- Ca5SnSe6 [C2/m], at 600 K: r2SCAN+rVV10 frequency below which phonons contribute 50% of κL in 100 nm grains 56 cm⁻¹, frequency below which phonons contribute 90% of κL in 100 nm grains 138 cm⁻¹
- GaRhF6 [R-3], at 600 K: r2SCAN meta-GGA median mean free path of heat carriers 19 nm, v_median of heat-carrying phonons 3.6 km/s, median τph (heat carriers) 5.0 ps
- scandium bromide [R-3], T = 600 K: r2SCAN+rVV10 lattice thermal conductivity κL of an individual 100 nm crystallite along the a axis 1.1 W/(m·K), lattice thermal conductivity along the b axis within a single 100 nm grain 1.1 W/(m·K), phonon thermal conductivity in the c direction inside one 100 nm grain 0.33 W/(m·K)
- SrMgGe2O6 [C2/c]: r2SCAN meta-GGA (remark: without LO-TO splitting) maximum zone-center phonon frequency (no LO-TO splitting) 842 cm⁻¹
- anatase-type tantalum oxynitride: r2SCAN meta-GGA Fröhlich coupling constant α for electrons 1.08, polaronic binding energy of a conduction electron 89 meV, polaronic electron mass 0.52 m0, αh 1.24, stabilisation energy of the hole polaron 103 meV, polaron mass for holes 0.77 m0
- LaNi4Si (lanthanum nickel silicide) [Cmmm]: r2SCAN meta-GGA average vibrational frequency of the lanthanum atoms 111 cm⁻¹, average vibrational frequency of the nickel atoms 175 cm⁻¹, average vibrational frequency of the silicon atoms 289 cm⁻¹
- alpha-PbO2-type tin dioxide [Pbcn], T = 300 K: r2SCAN meta-GGA 100 × F_cubic/F_harmonic at classical thermal displacements 13, percent of heat-carrying phonon scattering due to four-phonon processes 2, off-diagonal contribution to lattice thermal conductivity in percent 1
- GaAlP2 (gallium aluminum phosphide) [R3m]: r2SCAN meta-GGA percentage change in lattice constant a for a volume change of 1% 0.34, linear strain along c (%) per 1% increase in volume 0.33
- PdP2O7 [P21/c]: r2SCAN meta-GGA largest phonon frequency in the Brillouin zone 1173 cm⁻¹, first moment of the normalized phonon density of states 523 cm⁻¹, Debye characteristic temperature from the first moment of the phonon spectrum 1004 K, largest phonon band gap 151 cm⁻¹, vibrational energy at 0 K 97.3 meV atom⁻¹, specific heat cv at 298 K 0.553 J/g·K
- indium monosulfide [P6_3/mmc], T = 600 K: r2SCAN+rVV10 100 × F_cubic/F_harmonic at classical thermal displacements 26, percent of heat-carrying phonon scattering due to four-phonon processes 24, off-diagonal contribution to lattice thermal conductivity in percent 2
- BaLaAuTe2S [Cmcm]: r2SCAN + spin-orbit coupling (remark: The undoped crystal's own electrons and holes change the coefficient by 10 μV/K or more up to 10¹⁸ per cm³ at 900 K, and the second set's often at heavier doping and lower temperature too. Those values hang on the gap, and on giving electrons and holes the same relaxation time. r2SCAN usually makes a gap too narrow) a-axis Seebeck coefficient αa (undoped, T = 600 K) -80 μV K⁻¹, a-axis Seebeck coefficient αa (undoped, T = 900 K) -136 μV K⁻¹, thermoelectric power of the undoped crystal parallel to the b axis at 600 K 83 μV K⁻¹, thermoelectric power of the undoped crystal parallel to the b axis at 900 K 94 μV K⁻¹, Sc (undoped, 600 K) -566 μV K⁻¹, Sc (undoped, 900 K) -387 μV K⁻¹
- CsAuPSeS2 [C2/m]: r2SCAN+rVV10 largest phonon frequency in the Brillouin zone 545 cm⁻¹, ωLO,max at Γ 541 cm⁻¹, first moment of the normalized phonon density of states 197 cm⁻¹, Debye characteristic temperature from the first moment of the phonon spectrum 379 K, largest phonon band gap 96 cm⁻¹, vibrational energy at 0 K 36.7 meV atom⁻¹